Simulation summary

[GGA-PBEsol] ordered PdGe0.5Si0.5 (space group P21), (100) face, 4.9-Å-thick slab: nearest-neighbor distance averaged over all atoms = 2.459 Å, height difference between the highest and lowest nuclei in the film = 3.350 Å, shortest interatomic distance d_min = 2.398 Å
[GGA-PBEsol] IrCu2Al3 (space group Cmmm), (010) surface, 18.8 Å film: nearest-neighbor distance averaged over all atoms = 2.560 Å, height difference between the highest and lowest nuclei in the film = 17.03 Å, shortest interatomic distance d_min = 2.540 Å
[GGA-PBEsol] monoclinic Ag2CO3, (001) face, 9.8-Å-thick slab: nearest-neighbor distance averaged over all atoms = 1.562 Å, height difference between the highest and lowest nuclei in the film = 8.712 Å, shortest interatomic distance d_min = 1.275 Å
[GGA-PBEsol] Mo3CP2 (space group R32), (10-10) surface, 4.7 Å film: nearest-neighbor distance averaged over all atoms = 2.191 Å, height difference between the highest and lowest nuclei in the film = 3.831 Å, shortest interatomic distance d_min = 1.969 Å